Simulation summary

formula, symmetry, case, theory, remark, result
MgCdTe2, C2/m, "(010) surface, 8.4 Å film", r2SCAN+D4+SOC, -, valence band maximum below the vacuum level 5.02 eV
ScMnFe4, "F-43m, No. 216", "Os replacing Fe, 1 in 16", HSE, doubtful: the cell isn't fully relaxed, "near-Fermi-level density of states (DOS, window half-width ≈ 0.4 eV) 0.618 states/eV per atom; spin polarization near the Fermi level -50.38 %; net spin magnetisation per cell 55.86 μ_B; highest spin magnetic moment among all atomic sites 4.220 μ_B"